DFT results

At the RPBE level, Ba<sub>3</sub>GeTe<sub>4</sub> in Pm-3m shows a second-order elastic constant C<sub>44</sub> of 11.74 GPa.

At the PET-MAD-S 1.6 (machine-learned potential) level, HgZnSeTe in P3m1 shows a second-order elastic constant C<sub>44</sub> of 16.11 GPa, a Poisson's ratio (Hill) of 0.320, a polycrystalline longitudinal sound velocity of 3.280 km/s, a shear sound speed (polycrystalline) of 1.686 km/s and a θ<sub>D</sub>^el of 182.9 K.

According to DFT-r2SCAN, Li<sub>2</sub>PtSb in F-43m has a second-order elastic constant C<sub>44</sub> of 62.37 GPa and a Poisson's ratio (Hill) of 0.334.

At the rVV10 level, TiMo<sub>3</sub>Se<sub>8</sub> in P-6m2 shows a second-order elastic constant C<sub>44</sub> of 10.71 GPa.